Simulation summary

formula; symmetry; system; functional; remark; result
monoclinic (P21/c) ZrO2 with V on 12.5% of the cation sites and compensating vacancies on 3.12% of the cation sites; -; stress-free, one quasi-random Zr27V4O64 cell; HSE06 on r2SCAN+rVV10 geometries; not checked against measurements; ΔE relative to the polar Pca2_1 phase -65.7 meV per formula unit
diffusion of the Mo self-interstitial along the coincidence interface of tetragonal MoSi2(110) with two sheets of graphene; -; lattice-matched at 4:13 surface cells with a 13.9° twist, mismatch strain of 2.1% and 1.8% taken up by graphene; r2SCAN+rVV10; "the same calculation in r2SCAN missed its lab check; an idealized interface"; "migration barrier E_m, [-111] direction 1.12 eV; activation energy for in-plane migration normal to [-111] 1.12 eV; migration barrier along the easiest direction, referenced to bulk -0.26 eV; migration barrier in the easiest direction minus the bulk's, plus the segregation energy -7.41 eV"
melt-quenched amorphous InGaZnO4 (quench rate 3 K/ps); -; "In atom (bonded to 5 O; 2.46 Å from the defect) at an O vacancy holding one H (charge -1; as H on metal; the missing O was bonded to 1 In and 2 Ga; nearest metals Ga at 1.6 Å, In at 1.6 Å, Ga at 2.2 Å, In at 3.1 Å and Ga at 3.6 Å)"; r2SCAN meta-GGA; "such values missed their lab check, which had only other elements; a learned potential made the glass; metals trap two of the electrons, and in HSE06 such forms are almost never as stable as charge +1; the sign means little, as η is near 1"; "QCC C_Q for In-115 -192 MHz; EFG asymmetry parameter η 0.93"
freestanding 1T-PtSe2 monolayer with one H adatom; -; -; HSE06 hybrid DFT; such values missed their lab check; "(+1/0) charge transition level above the VBM 0.75 eV; (+1/0) charge transition level below the CBM 1.23 eV; vacuum-referenced (+1/0) charge transition level -5.39 eV; (0/-1) charge transition level above the VBM 1.70 eV; (0/-1) charge transition level below the CBM 0.28 eV; vacuum-referenced (0/-1) charge transition level -4.44 eV"
surface reaction SiHI* → SiH* + I* on the Si-terminated PtSi(011) surface (axes b < a < c); -; -; rev-vdW-DF2; -; "Si–I distance in the transition state, breaking bond 2.87 Å; magnitude of the imaginary vibrational wavenumber at the saddle point, slab kept rigid 48 1/cm; net Bader charge of the adsorbate at the transition state 0.16 e; ZPE correction to the forward barrier -0.03 eV"
BaAl2Si2; Cmcm, No. 63; r2SCAN-relaxed structure, a < c < b; DFT (PBEsol); -; "ballistic-limit conductance per cross-sectional area, current crossing the (001) plane 0.142 ×10¹⁵ S/m²; ballistic-limit conductance per cross-sectional area, current crossing the (100) plane 0.183 ×10¹⁵ S/m²; ballistic-limit conductance per cross-sectional area, current crossing the (010) plane 0.151 ×10¹⁵ S/m²; ballistic-limit conductance per cross-sectional area, current crossing the (110) plane 0.179 ×10¹⁵ S/m²; ballistic-limit conductance per cross-sectional area, current crossing the (101) plane 0.179 ×10¹⁵ S/m²; ballistic-limit conductance per cross-sectional area, current crossing the (011) plane 0.145 ×10¹⁵ S/m²"
metathesis reaction WOF4 + SiH2Cl2 → WOClF3 + SiH2ClF in the gas phase; -; -; ωB97X-D3(BJ); -; "singlet TS entropy relative to isolated reactants (T = 298 K, p = 1 bar) -168.5 J/(mol K); ΔZPE‡ (singlet, relative to separated reactants) 3.3 kJ/mol"
In2O3 (amorphous); -; "O atom (bonded to 4 In; 2.53 Å from the defect) at interstitial H (charge -1; as a hydroxyl; nearest metals In at 2.5 Å, In at 2.5 Å, In at 2.6 Å, In at 2.8 Å and In at 2.8 Å)"; r2SCAN meta-GGA; "such values missed their lab check; a learned potential made the glass; it may ionize in a larger cell; metals trap two of the electrons, and in HSE06 such forms are almost never as stable as charge +1; includes a lasting rearrangement of the glass"; "¹⁷O quadrupolar coupling constant C_Q 1.65 MHz; EFG asymmetry parameter η 0.88"
ZnO; -; Cu–N defect pair (Cu_Zn–N_O), charge 0, spin 1, about C1 symmetry, nucleus: Cu with 1 N at 1.82 Å and 3 O at 1.98 to 2.02 Å, part of the defect and with the most spin; HSE06 hybrid DFT; "transition-metal guests' couplings missed their lab check; much of the isotropic part may be the PAW potential's error; the orbital term is left out, and may be large"; Fermi contact contribution to the ⁶³Cu hyperfine coupling -100 MHz
Mo65O35 in the amorphous state; -; liquid-quenched, without atomic vibrations; r2SCAN + Kubo-Greenwood on PBEsol geometries; "this method missed its lab check on glasses; a learned potential made the glass"; residual resistivity ρ_0 223 μΩ-cm
β-Si3N4; P63/m; P on N's site, charge -1, spin 1/2, on the N site with 3 Si at a mean 1.74 Å, about C1 symmetry, nucleus: Si with 4 N at 1.72 to 1.80 Å and 1 Si at 2.45 Å, 2.45 Å from the atom with the most spin; DD-PBE0 on HSE06 geometries; this charge is never the stable one; Voronoi spin population of the atom 0.182 electrons
Al–F scission in adsorbed Al(N(CH3)2)2F yielding surface-bound Al(N(CH3)2)2 and F fragments on Al-terminated γ-TiAl(110); -; -; rev-vdW-DF2; -; "Al–F distance in the transition state, breaking bond 3.23 Å; magnitude of the imaginary vibrational wavenumber at the saddle point, slab kept rigid 112 1/cm; net Bader charge of the adsorbate at the transition state -1.71 e; ZPE correction to the forward barrier -0.03 eV"
electron-induced dipolar dissociation of gaseous CHF2CF2 into H⁻ and C2F4⁺; -; parent molecule: 1,1,2,2-tetrafluoroethyl radical; ωB97M-V//ωB97X-D3(BJ); "not checked against measurements; unsure, as CCSD(T) disagrees"; E_th (thermochemical, 0 K) 11.09 eV
decomposition of CH3NH2* to CH2NH2* and H* on the Sc/Si-terminated (010) surface of ScSi indexed with c < a < b; -; -; r2SCAN+rVV10//rev-vdW-DF2; the same calculation in rev-vdW-DF2 missed its lab check; E_TS − E(gas-phase reactant) 0.02 eV
Al(CH3)3 adsorbed on Al-terminated θ-CuAl2(001) precovered with 2.2 acac per nm²; -; 1.83 nm² cell, acac: acetylacetonate; rev-vdW-DF2; the layer has a lower arrangement that the search missed; "total net Bader charge summed over the adsorbate atoms -0.02 e; Δφ on adsorption 0.11 eV; highest harmonic wavenumber of the adsorbate 3007 1/cm"
CH2CNC(a) → CH2C(a) + CN(a) on the cobalt (0001) surface; -; -; optB88-vdW//rev-vdW-DF2; the same calculation in rev-vdW-DF2 missed its lab check; forward barrier E_a,fwd, referenced to the adsorbed reactant 0.30 eV
electron-induced dipolar dissociation of gaseous PO2I into O⁻ and POI⁺; -; -; B2GP-PLYP-D3(BJ)//ωB97X-D3(BJ); not checked against measurements; E_th (thermochemical, 0 K) 13.18 eV
an isolated pair of neutral P and Re atoms; -; lowest electronic state found, head-on collision, by centre-of-mass energy; scalar-relativistic ωB97M-V; "not checked against measurements; lacks spin-orbit coupling, which matters here"; "r_min(E = 1 eV) 1.672 Å; r_min(E = 3 eV) 1.616 Å; r_min(E = 10 eV) 1.486 Å; r_min(E = 30 eV) 1.301 Å; r_min(E = 100 eV) 1.041 Å; r_min(E = 300 eV) 0.810 Å"
HF adsorbed on GaN(0001), with H on three in four of the top Ga atoms; -; coverage 0.95 per nm², intact; rev-vdW-DF2//r2SCAN+rVV10; "not checked against measurements; the slab has an unscreened polarization field"; adsorption energy (negative if bound) -0.69 eV
amorphous phase of In-Ga-Zn-O with 2:1:3 cation stoichiometry; -; "O atom (neighbours Ga at 1.81 Å (which has 4 O), Zn at 2.03 Å (4 O), In at 2.13 Å (4 O), Zn at 2.37 Å (4 O); 3.45 Å from the defect) at an O vacancy (charge +1; the missing O was bonded to 2 In and 1 Zn; nearest metals In at 2.1 Å, In at 2.3 Å, Zn at 2.3 Å, In at 3.0 Å and In at 3.2 Å)"; LAK on r2SCAN geometries; "not checked against measurements; a learned potential made the glass; this form is never the stable one in HSE06"; "Fermi contact coupling A_iso of ¹⁷O -47.4 MHz; principal value of A(¹⁷O) with the smallest magnitude -38.3 MHz; oxygen-17 principal hyperfine parameter A of intermediate magnitude -38.6 MHz; principal value of A(¹⁷O) with the largest magnitude -65.3 MHz"
ZrN; Fm-3m; in shear on (001) along [110], other stresses relaxed; r2SCAN meta-GGA; -; ρv² of the slowest elastic wave under 24.5% shear strain 42.2 GPa
a-In-Ga-O (cation ratio In:Ga = 1:1); -; "O atom (bonded to 2 In and 1 Ga; 3.64 Å from the defect) at an O vacancy holding one H (charge -1; as H on metal; the missing O was bonded to 3 In and 1 Ga; nearest metals Ga at 1.7 Å, In at 1.8 Å, In at 2.5 Å, Ga at 3.6 Å and Ga at 3.7 Å)"; r2SCAN meta-GGA; "such values missed their lab check; a learned potential made the glass; metals trap two of the electrons, and in HSE06 such forms are almost never as stable as charge +1"; "¹⁷O quadrupolar coupling constant C_Q 5.13 MHz; EFG asymmetry parameter η 0.57"
bare C54-TiSi2(001); -; "surface Ti atom (bonded to H and 8 Si; 0.1 Å below the adsorbate-free surface's top heavy atom) beside reacted HCl (split into Cl (on Ti) and H (on Si and Ti)), coverage 0.64 per nm²"; r2SCAN on r2SCAN+rVV10 geometries; "the thin slab distorts; the surface is metastable, as it has a lower form; includes a rearrangement of the slab; other products may be lower"; "Bader atomic charge q(Ti) in the electronic ground state 1.27 e; final-state partial charge on Ti from Bader analysis, including the charge of the core hole 0.87 e"
diamond cubic Si; Fd-3m; I on Si's site, charge +1, no free-carrier scattering, 1e20 defects/cm³; PBEsol (partly with r2SCAN force constants) + T-matrix and Boltzmann transport; "the same calculation in r2SCAN missed its lab check on dopants that give free carriers; rough, as its electronic state depends on the k-points"; "κ_L (300 K, boundary MFP 20 nm) 10.9 W/m·K; κ_L (300 K, boundary MFP 100 nm) 18.3 W/m·K; κ_L (300 K, boundary MFP 1000 nm) 25.2 W/m·K"